Computed values

Task: estimate the rev-vdW-DF2 result for Al(N(CH3)2)2Cp adsorbed on Al/Cu-terminated η2-CuAl(001) (axes b < c < a) (remark: an adsorbate's ring lies on the surface, and has nearly left its metal).
Answer: d_Al–C of the adsorbed species 2.01 Å and longest C-C bond length in the adsorbate 1.58 Å

Q: What does rev-vdW-DF2 give for Al(CH₃)₂Cl₂ on the mixed aluminum/ruthenium-terminated RuAl (110) surface (remark: a bond is so stretched that an adsorbate may be little more than its pieces; some starts fell apart, so it may be short-lived)?
A: The d_Al–C of the adsorbed species is 1.95 Å, the d_C–H of the adsorbed species is 1.20 Å and the longest intra-adsorbate Al-Cl bond length is 2.74 Å.